DFT results

When the gas-phase reaction SiBr3NH2 + NH3 → SiBr2(NH2)2 + HBr is calculated with ωB97X-D3(BJ), the reacting Si-Br bond length in reactant 1 is 2.19 Å, the MBO of the reacting Si–Br bond in reactant 1 is 1.21, the Hirshfeld charge of Si in the first reactant is 0.32 e, the second reactant's reacting H–N bond length is 1.01 Å and the MBO(H–N) for the reacting bond in the second reactant is 1.00. We ran DFT-HSE06 on Li on Ga's site next to Sc on Ga's site in wurtzite GaN (space group P63mc) (charge -1, spin 1/2, about C1 symmetry, nucleus: Ga with 4 N at 1.94 to 1.95 Å, 3.51 Å from the atom with the most spin) and found that its ⁶⁹Ga nuclear quadrupole coupling eQV_zz/h is 1.60 MHz, its asymmetry of the EFG tensor is 0.39, its net spin within the atom's Voronoi cell is -0.002 electrons, its spin-up minus spin-down s occupation in the atom's PAW sphere is -0.001 electrons and its p-orbital spin population in the atom's PAW sphere is -0.001 electrons. When a free-standing rutile (P42/mnm) TiO2(110) slab with 6 cation layers (p(2×1), clean surfaces, 1 Zn on Ti sites plus 1 O vacancy per 38 Å², dopants one cation layer below the surface) is calculated with r²SCAN+rVV10 (remark: not checked against measurements), the mean doping-induced bond-vector change in cation layer 1 from the dopant-side face is 0.11 Å, the mean doping-induced bond-vector change in cation layer 2 from the dopant-side face is 0.51 Å, the mean doping-induced bond-vector change in cation layer 3 from the dopant-side face is 0.05 Å, the mean doping-induced bond-vector change in cation layer 4 from the dopant-side face is 0.02 Å, the mean doping-induced bond-vector change in cation layer 5 from the dopant-side face is 0.00 Å and the mean doping-induced bond-vector change in cation layer 6 from the dopant-side face is 0.00 Å. When the aqueous cleavage of the Si-H bond of SiH(SiH3)F-H (a cluster model of silicon) by OH⁻ (3 further explicit waters, etchant at 1 mol/L, associative path) is calculated with r²SCAN-D4/SMD//B3LYP-D4 (remark: this method missed its lab check), the G(first intermediate, adduct) − G(separated reactants) at 25 °C is -17.0 kJ/mol, the G_rel of intermediate 2 after bond scission and attachment of a new group to the center (25 °C, reference: separated reactants) is 5.3 kJ/mol and the relative Gibbs energy of the post-reaction complex (25 °C, separated reactants as zero) is -100.0 kJ/mol. When a Ga atom (bonded to 4 O; 3.11 Å from the defect) (the lower in shift of 2 such) at interstitial H (charge -1; as H on metal; nearest metals In at 1.7 Å, Ga at 2.5 Å, Ga at 3.1 Å, Ga at 3.1 Å and In at 3.2 Å) in amorphous InGaZnO_x (In/Ga/Zn molar ratio 1/2/1) is calculated with DFT-r2SCAN (remark: not checked against measurements; a learned potential made the glass; usually not the lowest form at this charge; without the cell's charged background, about 0.2 eV higher per unit of positive charge; with the core hole its sign may differ), the Ga 1s BE shift (initial state only) vs. mean Ga BE of the defect-free film is -0.08 eV and the Ga 1s binding energy shift in the initial-state approximation, relative to the same atom without the defect is -0.01 eV. We ran LAK on r²SCAN geometries on an O atom (bonded to 3 Ga at 1.84 to 1.93 Å) (the lower in coupling of 2 such) in amorphous Ga2O3 (a-Ga2O3) (pristine structure from quench run 7) (remark: such values missed their lab check; a learned potential made the glass) and found that its oxygen-17 quadrupolar coupling C_Q is 5.07 MHz. When the Ge-O pair (GeAl–ON) in w-AlN (charge -1, spin 1/2, about C1 symmetry, nucleus: O with 3 Al at 1.77 to 1.84 Å, part of the defect, 2.59 Å from the atom with the most spin) is calculated with DFT-HSE06 (remark: this charge is never the stable one), the ¹⁷O HFC principal value Aii (lowest in magnitude) is -3.63 MHz, the intermediate-magnitude principal value of the ¹⁷O hyperfine tensor is 6.97 MHz, the principal component of A(¹⁷O) with the largest absolute value is 7.72 MHz and the core spin-polarisation contribution to A_iso(¹⁷O) is 2.37 MHz. When the reactant adduct in the vapor-phase protolysis step Al(CH3)ClF + HF → AlClF2 + CH4 (calculated as a singlet) is calculated with PBE0-D3(BJ)//ωB97X-D3(BJ) (remark: not checked against measurements), the H_rel (298 K, separated reactants as zero) is -51.2 kJ/mol. We ran r²SCAN with HSE06 band edges on a Pt dopant on a Te site (PtTe) in alpha-TeO2 (space group P41212, #92) (each chemical potential set to the energy per atom of the pure element) (remark: not checked against measurements) and found that its formation energy with the Fermi level at midgap is 2.86 eV and its preferred defect charge q with the electron chemical potential at mid-gap is -2 e. When a Ga atom (bonded to 4 O; 2.54 Å from the defect) at interstitial H (charge +1; as a hydroxyl; nearest metals Ga at 2.2 Å, Ga at 2.5 Å, In at 2.6 Å, Ga at 2.8 Å and Ga at 3.0 Å) in amorphous In-Ga oxide (In:Ga = 1:5) is calculated with HSE06 on r²SCAN geometries (remark: such values missed their lab check; a learned potential made the glass), the ⁷¹Ga quadrupole coupling constant (C_Q) is -20.8 MHz. We ran LAK on r²SCAN geometries on an O atom (bonded to 3 In at 2.07 to 2.14 Å) in amorphous In-Ga oxide (In:Ga = 2:1) (defect-free, quenched sample 5) (remark: such values missed their lab check; a learned potential made the glass) and found that its oxygen-17 quadrupolar coupling C_Q is 5.06 MHz. We ran rev-vdW-DF2 on an ordered monolayer of the amine C8H19N (R-NH2 → RNH2*, R = octyl) on adsorbate-free rutile-type GeO2(110) (3.74 × 10¹⁴ molecules/cm², 2 per cell) (remark: this kind of calculation missed its lab check; sensitive to the slab's thickness; such tilts were far too large) and found that its mean polar angle of the tail axes w.r.t. the surface normal is 48.5 °.